First-principles data

[HSE] HfNb2N in P4/nmm, (101) surface, 9.3 Å film: electron work function = 3.8 eV